First-principles data

Ba(SCN)2 (C2/c) by DD-RSH-CAM → calculated DD-RSH-CAM band gap 6.78 eV